DFT results

Within DFT-HSE06, K2Mn(SO4)2·2H2O (No. 2) is found to have a calculated smallest direct band-gap energy E_g,dir of 6.03 eV.